Computed values

crystal & case & method & d_min(F-Rh) at the F solute [Å] & F solute charge from Bader analysis [e] & V_Vor(F solute) [Å3] \\
\hline
F segregated at the Σ9 (114)[11̄0] symmetric tilt grain boundary in fcc Rh & most stable site, solute coverage of 1 atom per 1.23 nm² & DFT-r2SCAN & 2.15 & -0.68 & 13.9 \\